| Compound | Space group | System | Method | Remark | Result |
|---|---|---|---|---|---|
| BaCu3O4 | Cmmm | Rb substituting for Ba, 1 in 4 | GGA-PBEsol | doubtful | ΔE_sub 2.91 eV |
| IrTiSc | P31m, trigonal | W substitutional on Ti (W(Ti)), 1-in-9 replacement | GGA-PBEsol | - | DOS near E_F (about ±0.4 eV) 1.004 states/eV per atom |
| (11-20)-oriented wurtzite MnTe surface | - | 6.6 Å thick layer | DFT-LDA | not the ground state | net spin moment 2.44 μ_B/atom |
| Cu2Pd10ReTi3 | Pmmm, orthorhombic | - | r²SCAN | doubtful: it includes the strain energy of another functional's geometry | energy of mixing ΔE_mix (reference states: Ti2Pd5Cu and Re2Pd5Cu, both in space group I4/mmm) -2.482 meV per atom |
| (11-20)-oriented ordered Cd0.6Hg0.4Se surface | R3m, rhombohedral | 4.3 Å thick layer | HSEsol | - | theoretical electronic band gap 2.32 eV |
| (0001)-oriented Ga3Pt3Sc surface | R-3, rhombohedral | 11.7 Å thick layer | r²SCAN | - | DOS near E_F (about ±0.2 eV) 0.266 states/eV per atom |
| Ni2Ru3Rh | Pm, monoclinic | - | HSE | doubtful: a missing or small moment may come from starting with too little spin, or none | DOS near E_F (about ±0.4 eV) 0.821 states/eV per atom |
| FeCoPt2 | I4/mmm | (100) surface, 5.7 Å film | HSE | - | DOS near E_F (about ±0.2 eV) 0.419 states/eV per atom; spin polarization P close to the Fermi level -33.54 %; maximum spin magnetic moment on a single atom 3.661 μB |
| (10-11)-oriented NiFe4 surface | R-3m, rhombohedral | 4.2 Å thick layer | r²SCAN | - | net spin moment 2.52 μ_B/atom |
| (0 1 0)-oriented ScYLa2O6 surface | P21/c, monoclinic | 8.9 Å thick layer | r²SCAN | - | average nearest-neighbour interatomic distance 2.156 angstrom; film thickness measured between the outermost atomic centers 7.695 angstrom; shortest interatomic distance 1.983 angstrom |
| FeTi5N6 | C2/m, monoclinic | neutral Fe-on-Ti antisite (Fe(Ti)) (site 3 of 3), 36-site supercell, all Δμ = 0 relative to the elemental phases | r²SCAN | not the ground state | defect formation energy 3.87 eV |
| Mo3Mg2O8 | P63mc, hexagonal | - | HSE | doubtful: it includes the strain energy of another functional's geometry | formation energy per atom -2.20 eV per atom |
| AlIn | Pmma | - | HSE | - | DOS near E_F (about ±0.4 eV) 0.411 states/eV per atom |
| (0 0 1)-oriented NbPbF6 surface | Fm-3m, cubic | 8.8 Å thick layer | HSE | doubtful: a missing or small moment may come from starting with too little spin, or none | DOS near E_F (about ±0.2 eV) 0.682 states/eV per atom |
| TaSiP | - | (100) film, about 8 Å thick (on the ordered crystal's own axes), with Nb for the outermost Ta | PBEsol+DMFT | - | theoretical electronic band gap 0.00 eV |
| ordered Sn0.375Si0.625 | Pmm2, orthorhombic | neutral F interstitial defect (F(i)), 32 atoms per supercell | HSE | - | theoretical E_LUMO − E_HOMO 0.000 eV |
| Pb2MgSSe2 | Imm2, orthorhombic | - | DFT-LDA | - | effective mass of electrons 0.20 m_0 |
| NiAl4 | C2/m, monoclinic | - | GGA-PBEsol | - | DOS near E_F (about ±0.4 eV) 0.363 states/eV per atom |
| InAu3Cu5 | Imm2, orthorhombic | - | GGA-PBEsol | - | formation energy per atom -0.04 eV per atom |
| KBiSSe | R3m | neutral S vacancy, 28-atom cell | SG4 | - | theoretical largest E_g near the Fermi energy 0.891 eV; theoretical E_LUMO − E_HOMO 0.891 eV |
| V5W4 | I4/mmm | Ti substituting for V (8-fold site), 1 in 15 | GGA-PBEsol | - | DOS near E_F (about ±0.4 eV) 1.039 states/eV per atom |
| AgPS | Pnma | - | MS-B86bl | doubtful: it includes the strain energy of another functional's geometry | formation energy per atom -0.04 eV per atom |
| ordered Hf0.5Ti2.5N2 | P-1, triclinic | neutral missing Ti atom (v(Ti)) (site 3 of 3), 30 atoms per supercell | r²SCAN | - | mean radial displacement of the defect's first coordination shell (positive outward) 0.092 angstrom; maximum host-atom displacement Δr_max 0.155 angstrom |
| (1 1 0)-oriented PtRhGe surface | F-43m, cubic | 4.1 Å thick layer | GGA-PBEsol | - | WF 5.17 eV |
| MnAl | Pm-3m | W substituting for Al, 12.5% W | r²SCAN | - | lattice parameter a 3.047 angstrom; mean distance between the dopant and its 8 nearest neighbours 2.634 angstrom; relative change in volume per atom 2.061 % |
| Cr2Ga2Se3S3 | Cm | - | r2SCAN+rVV10 | - | hole eff. mass (directional harmonic avg.) 0.632 m_0; maximum spin magnetic moment on a single atom 3.095 μB; energy of mixing ΔE_mix (reference states: CrGaSe3 and CrGaS3, both in space group Cmc21) 10.65 meV per atom |
| V2Ir9Cu | P4/mmm | neutral Ir vacancy (site 4 of 4), 48-atom cell, from the pure elements | GGA-PBEsol | - | defect formation energy 2.41 eV |
| InAu2AgSb2 | P-4m2, tetragonal | Pb substitutional on Ag (Pb(Ag)), 1-in-4 replacement | r2SCAN+SOC | doubtful: it includes the strain energy of another functional's geometry | ΔE_sub 0.19 eV |
| Ge5Si9C2 | Pmm2 | - | GGA-PBEsol | - | DOS near E_F (about ±0.4 eV) 0.065 states/eV per atom |
| MgPt4PdSb | P4/mmm | neutral Pt vacancy, 28-atom cell, from the pure elements | PET-OMAD-S (machine-learned potential) | - | defect formation energy 1.44 eV |
| Zn3Sr | Pmmn, orthorhombic | - | HSE | - | DOS near E_F (about ±0.2 eV) 0.341 states/eV per atom |
| 4H-Ge | P63/mmc | (10-11) surface, 7.6 Å film, hydrogen-capped | HSE | - | theoretical electronic band gap 1.80 eV |